Computed values

At the DFT (r2SCAN) level, an O atom (bonded to 2 In and 2 Zn; 3.05 Å from the defect) at an O vacancy holding one H (charge +1; as H on metal; the missing O was bonded to 1 In and 2 Zn; nearest metals Zn at 1.8 Å, In at 2.1 Å, Zn at 2.4 Å, Zn at 3.4 Å and Zn at 3.5 Å) in amorphous In-Zn oxide (In:Zn = 1:1) (remark: such values missed their lab check; a learned potential made the glass; the structure isn't a minimum in HSE06) shows a ¹⁷O QCC (C_Q) of 1.56 MHz and an asymmetry parameter of the nuclear quadrupole interaction of 0.51.
At the DFT (r2SCAN) level, a Ni substitutional on Zr in Pb2ZrTiO6 (lead zirconate titanate 50/50) [R3m] (remark: this charge state isn't settled) shows a minimum Ni–O interatomic distance in charge state +6 of 1.86 angstrom, a nickel displacement from the lattice site in the +6 charge state of 0.20 angstrom, a minimum Ni–O interatomic distance in charge state 0 of 1.85 angstrom, a nickel displacement from the lattice site in the 0 charge state of 0.27 angstrom, a minimum Ni–O interatomic distance in charge state -2 of 2.02 angstrom and a nickel displacement from the lattice site in the -2 charge state of 0.14 angstrom.
According to hybrid DFT (HSE06), Al on La's site next to a vacancy of O in hexagonal La2O3 [P-3m1] (charge -1, spin 1/2, on the O site with 4 La at a mean 2.39 Å, about Cs symmetry, nucleus: O with 4 La at 2.33 to 2.43 Å, 2.43 Å from the atom with the most spin, mean of 2 alike) has a Fermi contact hyperfine coupling a_iso of ¹⁷O of -2.37 MHz, a ¹⁷O anisotropic HFCC A_aniso (A∥ = A_iso + 2A_aniso) of -3.91 MHz, a ¹⁷O nuclear quadrupole coupling e²Qq/h of 1.02 MHz, a nuclear quadrupole coupling asymmetry η of 0.71, a net spin within the atom's Voronoi cell of 0.078 electrons and a PAW-sphere p spin population of the atom of 0.015 electrons.
According to HSE06-D3//r2SCAN+rVV10, Si2Cl6 on hydroxylated wz-ZnO(0001) with 5.6 nm⁻² bridging OH (associative (non-dissociative) adsorption at 0.92 nm⁻²) (remark: not checked against measurements; the slab has an unscreened polarization field; at best metastable, as a reacted form is lower in r2SCAN+rVV10; a bond of the surface opens) has an E_ads (negative for stable adsorption) of -2.42 eV.
According to rev-vdW-DF2, atomic N on the Co/Si-terminated CoSi(100) surface (1.3 N atoms/nm², most stable site) has a maximum atomic displacement d_max in the host of 0.29 angstrom and an energy cost of distorting the host lattice of 0.36 eV.
At the r2SCAN+rVV10//rev-vdW-DF2 level, I/CoSi2(111) (adatom, Si-terminated surface, preadsorbed CH2CHCH2 at 6.3 nm⁻²) (in-plane cell area 1.12 nm²) (remark: the same calculation in rev-vdW-DF2 missed its lab check on clean surfaces; the surface itself rearranges; the layer rearranges into a higher form than its reference, and a lower one may exist; the search may have missed a lower arrangement of the layer) shows an adsorption energy (negative values indicate binding) of -1.63 eV and an adsorption energy difference from the bare surface (positive if weaker) of 1.01 eV.
According to harmonic transition-state theory on RPBE//rev-vdW-DF2, the reaction SiCl4* → SiCl3* + Cl* on Ni-terminated δ-Ni2Si(100) (axes b < a < c) precovered with 13.4 Si per nm² (1.05 nm² cell) (remark: the saddle is mainly another motion than the bond's breaking) has a base-10 logarithm of the reactive sticking coefficient at 300 °C of -13.1.
According to hybrid DFT (HSE06), a Zr substitutional on Hf adjacent to a Sr substitutional on Hf in monoclinic hafnium(IV) oxide (charge -1, spin 1/2, about C1 symmetry, nucleus: O with 1 O at 2.09 Å and 4 Hf at 2.18 to 2.42 Å, 2.09 Å from the atom with the most spin) has a PAW-sphere p spin population of the atom of 0.345 electrons.
According to HSE06 + transition-state theory with r2SCAN prefactors, an O vacancy holding one H in amorphous In-Hf oxide (In:Hf = 5:1) (mean over sites) (remark: a learned potential made the glass; not checked against measurements; in r2SCAN it would probably ionise first at some sites) has a log10 of the hop rate (s⁻¹) for the lowest-barrier jump of metal-bound H to form a hydroxyl, charge state +1, 100 °C of -2.5, a log10 of the hop rate (s⁻¹) for the lowest-barrier jump of metal-bound H to form a hydroxyl, charge state +1, 250 °C of 1.9 and a log10 of the hop rate (s⁻¹) for the lowest-barrier jump of metal-bound H to form a hydroxyl, charge state +1, 400 °C of 4.4.
According to PBEsol at r2SCAN's lattice, Si on Y's site next to Zr on Y's site in cubic Y2O3 [Ia-3] (charge 0, C1 symmetry, local vibrational mode: the 2nd highest of 3, mainly a stretch of O-Si) (remark: its lab check passed, but had no case like this) has a harmonic frequency of 720 cm⁻¹.
At the DD-PBE0 on HSE06 geometries level, a monovacancy adjacent to a substitutional In atom in alpha-germanium (at the measured lattice, charge -2, spin 1/2, about C2h symmetry, nucleus: Ge with 4 Ge at 2.45 to 2.49 Å, 4.61 Å from the atom with the most spin, mean of 2 alike) (remark: probably depends on the cell's size; sensitive to the k-mesh; the isotropic part lacks core polarization) shows an isotropic component of the germanium-73 hyperfine tensor of 1.22 MHz and a ⁷³Ge anisotropic hf coupling A_aniso (A∥ = A_iso + 2A_aniso) of 0.12 MHz.
At the PBEsol on r2SCAN geometries level, vacancy-mediated Al diffusion in Pd2Si (dipalladium silicide) [P-62m] (substitutional on the Pd site, paired with V_Pd) (remark: not checked against measurements; activation energies built on it missed their lab check) shows an activation energy for migration within the (001) plane of 1.26 eV, an upper bound on the barrier to 3D long-range migration, E_m of 1.67 eV and a highest saddle-point energy for solute jumps, relative to the most stable solute–vacancy pair of 0.50 eV.
According to DD-PBE0 on HSE06 geometries, an O substitutional on N adjacent to a C substitutional on N in 2H-aluminium nitride (charge -1, spin 1/2, about Cs symmetry, nucleus: Al with 4 N at 1.89 to 1.93 Å, 2.94 Å from the atom with the most spin) (remark: this charge is never the stable one) has a ²⁷Al quadrupolar coupling constant of -2.74 MHz and a net spin within the atom's Voronoi cell of 0.056 electrons.
According to hybrid DFT (HSE06), an O vacancy near the interface of orthorhombic Hf0.5Zr0.5O2(100) on amorphous Al2O3 (at a depth of 3.9 Å in amorphous Al2O3 from interface 2, 3-fold coordinated by Al) (remark: one site in one model; this method missed its lab check) has an isotropic Al-27 hyperfine coupling constant of the atom with the largest spin density, charge state +1 of 123.8 MHz.
According to r2SCAN-D4/SMD//B3LYP-D4 with 12 explicit outer waters, the aqueous equilibrium [Hg(CH3N5)(OH)(H2O)2]⁺ ⇌ [Hg(CH2N5)(OH)(H2O)2] + H⁺ (ligand, in any protonation state: 5-aminotetrazolate) (remark: the same calculation in ωB97M-V/SMD missed its lab check; the method's mean absolute error on like measurements is 2.6 log units) has a dissociation constant (pKa, 25 °C) of 3.2.
At the rev-vdW-DF2//r2SCAN+rVV10 level, the reaction Ta-N-H* + Si2Cl6 → Ta-N-Si(SiCl3)Cl2* + HCl (next cycle's ligand exchange; following N-H* + TaCl5 → N-TaCl4* + HCl and then N-TaCl4* + NH3 → N-TaCl3(NH2)* + HCl and then N-TaCl3(NH2)* + NH3 → N-TaCl2(NH2)2* + HCl and then N-TaCl2(NH2)2* + NH3 → N-TaCl(NH2)3* + HCl and then N-TaCl(NH2)3* + NH3 → N-Ta(NH2)4* + HCl; the grafted Ta is bonded to one NH of the surface; SiCl3 = trichlorosilyl) on β-Si3N4(0001) with respective NH2 and NH surface densities of 6.0 and 6.0 nm⁻² (in-plane supercell area of 1.50 nm²) (remark: r2SCAN+rVV10 missed its lab check on barriers; a higher saddle may lie on the way; other bonds change too) shows a reverse activation energy relative to the adsorbed products of 1.01 eV and an overall energy barrier including desorption (largest rise from any state to a subsequent one) of 1.11 eV.
At the HSE06 on r2SCAN+rVV10 geometries level, (Al, Ta):HfO2, antipolar orthorhombic Pbca, Al/(all cations) = 6.25%, Ta/(all cations) = 6.25% (ε_xx = ε_yy = 0% referred to the polar phase's (001) plane, this phase's own lowest-energy orientation, one SQS realization, Hf28Al2Ta2O64) (remark: not checked against measurements) shows a calculated bandgap (counting any defect levels) of 5.3 eV.
According to r2SCAN with HSE06 band edges, an Y substitutional on Al in InAl3P4 [P-43m] (ordered structure, atoms exchanged with the bulk elements) (remark: not checked against measurements) has a formation energy with the Fermi level at midgap of -0.30 eV and a most stable charge state with the Fermi level at midgap of 0.00 e.
At the hybrid DFT (HSE06) level, a Mg substitutional on Ti adjacent to a Mg substitutional on Ti in rutile titanium(IV) oxide (charge -1, spin 1/2, about C1 symmetry, nucleus: O with 1 O at 1.32 Å, 1 Mg at 2.07 Å and 1 Ti at 2.16 Å, with the most spin) (remark: this charge is never the stable one) shows a smallest-magnitude principal value of the ¹⁷O hyperfine tensor of 36.9 MHz, a ¹⁷O principal hyperfine coupling constant (middle by magnitude) of 40.9 MHz, a largest-magnitude principal value of the ¹⁷O hyperfine tensor of -212 MHz and a core-polarization contribution to the ¹⁷O isotropic hyperfine coupling constant of 69.2 MHz.
At the PBEsol on HSE06 geometries level, a Si substitutional on Hf adjacent to a Si substitutional on Hf in HfZrO4 (hafnium zirconate) [Pc] (polar orthorhombic phase, Hf and Zr in alternate (001) planes, charge -1, spin 1/2, about C1 symmetry, nucleus: Hf with 7 O at 2.10 to 2.24 Å, 3.68 Å from the atom with the most spin) (remark: this charge is never the stable one) shows a net spin within the atom's Voronoi cell of 0.013 electrons.
At the LC-ωPBE-D3(BJ)/SMD//B3LYP-D4 level, the aqueous cleavage of the B-O bond of B(OH)2-OSi(OH)3 (a cluster model of borosilicate glass) by HF (6 further explicit waters, etchant at 1 mol/L, an alternative to the lowest path found, associative path) (remark: this method missed its lab check) shows a ΔG‡ at 25 °C (maximum rise in G from the reactants or any prior minimum) of 48.9 kJ/mol.
According to DFT (PBEsol), a single Mo adatom on Cr-substituted Cu(111) (Cr in 1/4 of the top layer) (remark: not checked against measurements; the search for paths was incomplete; a saddle lies slightly off the traced path; a lower route may have been missed; functionals disagree on its spin; the added element's arrangement is assumed) has an E_a for hopping along the fast-diffusion direction of 1.346 eV and a barrier for replacement of a surface-layer atom by the adatom (exchange process) of 1.410 eV.
At the hybrid DFT (HSE06) level, O-vacancy defect near the interface between SiO2 and Ge(001) (at a depth of 5.3 Å in amorphous SiO2 from interface 2, 2-fold coordinated by Si) (remark: one site in one model; one charge is only metastable; this method missed its lab check) shows a thermodynamic transition level ε(+2/0) relative to the valence band maximum of amorphous SiO2 of 1.78 eV, an E_c − E(+2/0), amorphous SiO2 of 5.69 eV, a +1/0 CTL with respect to the VBM of Ge of -2.99 eV, an E_C − E_t (+1/0, Ge) of 3.65 eV, a thermodynamic transition level ε(+1/0) relative to the valence band maximum of amorphous SiO2 of 0.62 eV and an E_c − E(+1/0), amorphous SiO2 of 6.85 eV.
According to RPBE//rev-vdW-DF2, (EtCp)Al(N(CH$_3$)$_2$)2 on Al/Ru-terminated RuAl(110) (remark: the same calculation in rev-vdW-DF2 missed its lab check; an adsorbate's ring lies on the surface, and has nearly left its metal) has an adsorption energy (negative values indicate binding) of -1.11 eV and an E_f (vs. Al(s), CH4(g), NH3(g), H2(g)) of 11.37 eV.